DFT results

compound & symmetry & system & method & calculated band gap Eg [eV] & experiment \\
\hline
InScN2 & P4/mmm & - & revPBE & 0.3 & - \\
AuCuIn2Sn4 & P-3m1 & -0.8% biaxial strain in the (10-10) plane & DFT-PBEsol & 0.0 & - \\
InGa5P6 & Cm & - & HSE06@PBE & 2.0 & - \\
anti-CdI2-type silver oxide & - & +2% uniaxial strain along [11-20] & DFT-r2SCAN & 0.0 & unstrained Ag2O (Pn-3m): band gap = 1.2 eV \\
VNbO4 & I-4m2 & +1% biaxial strain in the (100) plane, other dimensions held & DFT (LDA) & 0.0 & - \\
NiCo2S4 (nickel cobalt sulfide) & Fd-3m & +1.6% uniaxial strain along [110] & DFT-r2SCAN & 0.0 & unstrained NiCo2S4 (spinel, Fd-3m): band gap = 0 eV (metallic, no gap) \\
In2Al5 & R-3m & - & DFT-PBE & 0.0 & - \\
TiO2 (titanium dioxide) & P42/nmc & - & GW (G₀W₀@LDA) & 3.9 & TiO2 (phase not stated): band gap = 3.0 eV (bulk) \\
Li2TaNbO6 & R-3 & - & HSE06@PBE & 4.9 & - \\
CdHgZn2S4 & P3m1 & - & HSE06@PBE & 1.6 & - \\
BiGaO3 & R-3c & - & HSE06@PBE & 3.6 & - \\
InTe (indium monotelluride) & - & nanosheet, on the lattice of InSe & GLLB-SC & 1.8 & - \\
Ca3Mn2O8 & R-3m & - & DFT-HSE06 & 3.1 & - \\
Mo2SSe3 & - & sheet, +4% uniaxial strain along a shortest lattice vector & DFT-PBEsol & 1.3 & - \\
Nb3VN4 & P-6m2 & - & DFT-r2SCAN & 0.0 & - \\
HgSe (mercury selenide) & P3221 & - & DFT-HSE06 & 1.9 & HgSe (F-43m): band gap = 0.0 eV (zero-gap material) \\